Crystal & Case & Method & Remark & Maxwell-averaged electron ionisation rate coefficient ⟨σv⟩ at Te = 2 eV [m³/s] & Maxwell-averaged electron ionisation rate coefficient ⟨σv⟩ at Te = 3 eV [m³/s] & Maxwell-averaged electron ionisation rate coefficient ⟨σv⟩ at Te = 5 eV [m³/s] & Maxwell-averaged electron ionisation rate coefficient ⟨σv⟩ at Te = 10 eV [m³/s] \\
\hline
gaseous GeH(OMe)3 & name: trimethoxygermane & binary-encounter-Bethe (BEB) theory on Hartree-Fock orbitals with an ωB97M-V threshold & not checked against measurements & 1.7e-16 & 1.8e-15 & 1.4e-14 & 8.8e-14 \\
gaseous Nb(NtBu)(OH) & name: (tert-butylimido)(hydroxo)niobium & binary-encounter-Bethe (BEB) theory on Hartree-Fock orbitals with an ωB97M-V threshold & not checked against measurements; Hartree-Fock's electronic state may differ from DFT's; a ground state's spin is unsure & 1.2e-15 & 6.3e-15 & 3.2e-14 & 1.4e-13 \\
gaseous InCl2(NEtMe) & name: dichloro(ethylmethylamido)indium & binary-encounter-Bethe (BEB) theory on Hartree-Fock orbitals with an ωB97M-V threshold & not checked against measurements & 4.7e-16 & 3.7e-15 & 2.4e-14 & 1.3e-13 \\
gaseous MoO2Cl & name: chlorodioxomolybdenum & binary-encounter-Bethe (BEB) theory on Hartree-Fock orbitals with an ωB97M-V threshold & not checked against measurements; Hartree-Fock's electronic state may differ from DFT's & 1.2e-16 & 1.2e-15 & 9e-15 & 5.4e-14 \\